{"formula": "AlH(CH3)2I adsorbed on Al-terminated θ-CuAl2(001)", "xc": "rev-vdW-DF2", "shortest bond from adsorbate H to surface Al [Å]": 1.72, "shortest bond from adsorbate I to surface Al [Å]": 2.82, "Al-C bond length within the adsorbate [Å]": 1.96, "Al-H bond length within the adsorbate [Å]": 1.71, "Al-I bond length within the adsorbate [Å]": 2.71}
{"formula": "reaction Ru(C2H5)Cp(CO)2(g) + 2 CH3CH(CH3)OH(g) → Ru(s) + 2 CH3C(CH2)OH(g) + 7/2 C2H4(g) + 2 CO(g)", "xc": "optB88-vdW//rev-vdW-DF2", "remark": "this method missed its lab check, putting depositions too far uphill", "electronic reaction energy [eV]": 4.80, "reaction free energy with each gas at 1 bar (200 °C) [eV]": 1.00, "reaction free energy with each gas at 1 bar (300 °C) [eV]": 0.29, "reaction free energy with each gas at 1 bar (400 °C) [eV]": -0.42}
{"formula": "amorphous InGaZnO4 (cooled at 270 K/ps)", "case": "O atom (bonded to 1 In, 1 Ga and 1 Zn; 3.05 Å from the defect) at an O vacancy (charge 0; the missing O was bonded to 2 In and 2 Zn; nearest metals Zn at 1.5 Å, Zn at 1.9 Å, In at 1.9 Å, In at 2.4 Å and Ga at 3.5 Å)", "xc": "LAK on r2SCAN geometries", "remark": "such values missed their lab check; a learned potential made the glass", "quadrupole coupling C_Q of ¹⁷O [MHz]": 4.45}
{"formula": "HfBr⁺ formation from gas-phase HfBr₂ (e⁻ + HfBr₂ → HfBr⁺ + Br + 2e⁻)", "xc": "r2SCAN-D4//ωB97X-D3(BJ)", "remark": "not checked against measurements", "thermochemical threshold energy at 0 K [eV]": 11.53}
{"formula": "substitutional O at the Si site 5.0 Å below the Ni/Si-terminated NiSi(010) surface", "case": "axes b < a < c, O relaxes off the site", "xc": "rev-vdW-DF2", "height of O above the clean surface's top atoms [Å]": -5.11, "displacement of O from the lattice site [Å]": 0.82, "distance from O to the nearest Si [Å]": 1.87, "distance from O to the nearest Ni [Å]": 1.99, "Bader charge of O [e]": -1.37, "largest displacement of a host atom [Å]": 0.34}
{"formula": "Cu₂O(100) slab with 5.6 bridge-bonded OH per nm² (native Cu oxide model)", "case": "reaction OH* + aniline → NHPh* + H2O, 1.43 nm² cell", "xc": "rev-vdW-DF2//r2SCAN+rVV10", "remark": "r2SCAN+rVV10 missed its lab check on barriers", "activation barrier (from the adsorbed state) [eV]": 0.66, "transition-state energy (relative to the separated reactants) [eV]": -0.10}
{"formula": "clean RuAl(110)", "case": "surface Ru atom (bonded to H, 6 Al and 4 Ru, and to Si of the adsorbate; 0.1 Å above the adsorbate-free surface's top heavy atom; one of 2 alike) beside reacted SiH3 (split into SiH (on Ru) and 2 × H (on Ru)), coverage 1.00 per nm²", "xc": "PBEsol ΔSCF on r2SCAN+rVV10 geometries", "remark": "its lab check passed, but had no case like this; other products may be lower", "core-level Ru 3d5/2 binding-energy shift (relative to the substrate's own line) [eV]": 0.34}
{"formula": "bare Si(001) slab with the (2×1) reconstruction", "case": "band of the bend of SiH bonded to three Si (2 modes per cell) at the reacting site after the step Ge2H6(g) → Ge2H5* + H* (at neighbouring atoms of two dimers in one row (bare Si and bare Si)), 2.4 nm² cell", "xc": "r2SCAN+rVV10", "remark": "not checked against measurements; this method's intensities are noisy on Si and Ge, and weak ones by twofold or more; the product may have lower forms", "infrared intensity (per cell, field normal to the surface) [km/mol]": 0.0}
{"formula": "the product complex of the gas-phase ligand exchange Al(CH3)3 + AlI3 → Al(CH3)2I + Al(CH3)I2", "case": "singlet", "xc": "ωB97X-D3(BJ)", "Al-C distance (bond that the reaction breaks) [Å]": 4.39, "Al-C Mayer bond order (bond that the reaction breaks)": 0.00, "Al-I distance (bond that the reaction breaks) [Å]": 2.61, "Al-I Mayer bond order (bond that the reaction breaks)": 0.71, "Al-I distance (bond that the reaction forms) [Å]": 2.66, "Al-I Mayer bond order (bond that the reaction forms)": 0.61}
{"formula": "hydroxylated α-cristobalite SiO₂(101) (single silanols, 4.9 OH/nm²)", "case": "Cl atom (in Cl4HOSi2; bonded to Si; one of 4 alike) of the adsorbed product of the step O-Si(SiCl3)Cl2* + H2O → O-Si(SiCl3)Cl(OH)* + HCl (earlier: Si2Cl6 binds at O-H and loses Cl as HCl; SiCl3 = trichlorosilyl), coverage 0.61 per nm²", "xc": "PBEsol ΔSCF on r2SCAN+rVV10 geometries", "remark": "its lab check passed, but had no case like this; the product may have lower forms", "core-level Cl 2p3/2 binding energy (from the vacuum level of the adsorbate-free surface, calibrated to one measured line) [eV]": 206.03}
{"formula": "tungsten on the indium site with added hydrogen near the interface of a-HfO₂ on a-In₃GaZn₂O₈", "case": "1.3 Å into the amorphous In3GaZn2O8 from interface 1", "xc": "HISS", "remark": "one site in one model; includes a wider rearrangement of the stack; not checked against measurements", "binding energy (positive if bound) relative to a free H atom (charge +2 before and after) [eV]": 1.89, "binding energy (positive if bound) relative to a free H atom (charge +1 before and after) [eV]": 2.50}
{"formula": "[Ni(SO₃)(H₂O)₅] dissolved in water", "case": "octahedral, triplet, ligand bound by 1 O; ligand, in any protonation state: sulfite", "xc": "B3LYP-D4/C-PCM with no outer waters", "O-H bond length of the most positive H [Å]": 0.971, "zero-point energy [kJ/mol]": 354.6, "coordination number of Ni": 6}
{"formula": "beta-Ga₂O₃", "case": "C on the O site (C_{O}), charge +3, spin 1/2, on the O site with 3 Ga at a mean 1.91 Å, about C1 symmetry, nucleus: Ga with 4 O at 1.79 to 1.95 Å, 2.59 Å from the atom with the most spin", "xc": "PBEsol on HSE06 geometries", "remark": "this charge is never the stable one", "quadrupole coupling eQVzz/h of ⁶⁹Ga [MHz]": 38.6, "net spin on the atom (in its Voronoi cell) [electrons]": 0.022}
{"formula": "chlorine at the commensurate interface between Cu(111) and the Ta-terminated (0001) surface of trigonal Ta₂N", "case": "one solute atom per 0.72 nm², matched at 13:9 surface cells, rotated by 13.9°, Ta2N strained by -1.2% and -1.2%", "xc": "r2SCAN", "remark": "not checked against measurements; an idealized interface, with no sites tried inside the Ta2N", "segregation energy from a substitutional site in bulk Cu (negative if bound) (most stable site) [eV]": -0.34}
{"formula": "bare monoclinic HfO2(-111)", "case": "C atom (bonded to 3 H and Si; one of 3 alike) of intact adsorbed SiMe3(NMe2), coverage 0.76 per nm²", "xc": "r2SCAN on r2SCAN+rVV10 geometries", "Bader charge of C (ground state) [e]": -0.74, "Bader charge of C (with the core hole, counting its charge) [e]": -1.38, "adsorbate's gain of Bader electrons with the core hole (which overstates the charge transfer)": 0.09, "range of the initial-state C 1s shifts over the like atoms (highest less lowest) [eV]": 0.50}
{"formula": "gas-phase dissociative ionization e⁻ + SiCl2(NHMe2) → SiCl(NHMe2)⁺ + Cl + 2 e⁻", "xc": "CCSD(T)//ωB97X-D3(BJ)", "remark": "not checked against measurements", "thermochemical threshold energy at 0 K [eV]": 10.33}
{"formula": "MgZn2-type Ag₂K", "case": "r2SCAN structure", "xc": "PBEsol", "product ρλ of resistivity and mean free path (constant mean free path, along a) [×10⁻¹⁶ Ω m²]": 19.5, "product ρλ of resistivity and mean free path (constant mean free path, along c) [×10⁻¹⁶ Ω m²]": 21.9, "product ρλ of resistivity and mean free path (constant mean free path, from the conductivity's mean over directions) [×10⁻¹⁶ Ω m²]": 20.3}
{"formula": "the gas-phase dissociative ionization e⁻ + InH2(NH3) → InH(NH3)⁺ + H + 2 e⁻", "xc": "r2SCAN-D4//ωB97X-D3(BJ)", "remark": "not checked against measurements", "thermochemical threshold energy at 0 K [eV]": 8.55}
{"formula": "bare Ir(111)", "case": "N atom (in C2H6N; bonded to 2 C, and to Ir of the surface) of reacted Sn(NMe2)4 (split into C6H18N3Sn (on Ir) and C2H6N (on Ir)), coverage 0.98 per nm²", "xc": "r2SCAN on r2SCAN+rVV10 geometries", "remark": "other products may be lower", "Bader charge of N (ground state) [e]": -1.05, "Bader charge of N (with the core hole, counting its charge) [e]": -1.11, "adsorbate's gain of Bader electrons with the core hole (which overstates the charge transfer)": 0.82}
{"formula": "Zn(C₂H₅)₂F(a) → Zn(C₂H₅)F(a) + C₂H₅(a) on the tungsten (110) surface", "xc": "harmonic transition-state theory on r2SCAN+rVV10//rev-vdW-DF2", "remark": "the same calculation in rev-vdW-DF2 missed its lab check on barriers; an adsorbate has partly split", "log10 of the forward rate constant in s⁻¹ (200 °C)": 12.3, "log10 of the forward rate constant in s⁻¹ (300 °C)": 12.5, "log10 of the forward rate constant in s⁻¹ (400 °C)": 12.6, "log10 of the backward rate constant in s⁻¹ (300 °C, per site at unit coverages)": 4.5}
{"formula": "Zn-doped polar orthorhombic Hf₀.₅Zr₀.₅O₂ (Pca2₁) with Zn on 3.12% of cation sites and charge-compensating vacancies on 1.56% of O sites", "case": "(111) film at -2% biaxial strain, one quasi-random Zr16Hf15ZnO63 cell, single domain, axis 1 the long one and 3 along the polarization as counted from fluorite", "xc": "r2SCAN", "remark": "not checked against measurements", "elastic constant C44 [GPa]": 86, "elastic constant C55 [GPa]": 87, "elastic constant C66 [GPa]": 124}
{"formula": "adsorbate-free cubic-phase TaN(100) with structural distortion", "case": "surface Ta atom (bonded to 5 N, and to Cl of the adsorbate; 0.6 Å below the adsorbate-free surface's top heavy atom) beside reacted Cl2 (split into 2 × Cl (on Ta)), coverage 0.65 per nm²", "xc": "PBEsol ΔSCF on r2SCAN+rVV10 geometries", "remark": "its lab check passed, but had no case like this; the thin slab distorts; the surface is metastable, as it has a lower form; the slab is probably too thin, so it may be 0.4 eV off; its calibration, in a metal, may not carry over; other products may be lower", "core-level Ta 4f7/2 binding energy (from the Fermi level, calibrated to one measured line) [eV]": 23.63}
{"formula": "wurtzite Al₀.₆₇Sc₀.₃₃N alloyed with Mg and Ti at 2.08% and 2.08% of the cation sites, respectively", "case": "stress-free, one quasi-random Al30Sc16TiMgN48 cell, single domain", "xc": "HSE06", "remark": "not checked against measurements", "piezoelectric constant e33 [C/m²]": 2.64, "piezoelectric constant e31 [C/m²]": -0.70, "piezoelectric constant e15 [C/m²]": -0.22, "piezoelectric constant e31,f of a clamped film [C/m²]": -2.50}
{"formula": "CH₃CH₂CH₂CH₂/Mo(110) adsorption system", "xc": "rev-vdW-DF2", "remark": "this method missed its lab check", "formation energy (against CH4(g) and H2(g)) [eV]": 1.42}